clean Ta(110), Cl atom (in ClSi; bonded to Si) of reacted Si2Cl6 (split into ClSi (on Ta), 5 × Cl (on Ta) and Si (on Ta)), adsorbate coverage of 0.81 per nm² by r²SCAN ΔSCF on r²SCAN+rVV10 geometries (remark: not checked against measurements; other products may be lower) → BE(Cl 2p3/2) + Φ(adsorbate-free surface) − BE(Cl 2p3/2, Cl bonded to Si in Si2Cl6 gas) -2.81 eV, Cl 2p3/2 BE shift, initial-state part (adsorbate-free surface WF added, reference: Cl bonded to Si in gas-phase Si2Cl6) -0.52 eV, electronic relaxation part of the work-function-corrected chlorine 2p3/2 XPS shift vs. Cl attached to Si in Si2Cl6 vapour (Φ of the adsorbate-free surface added) -2.29 eV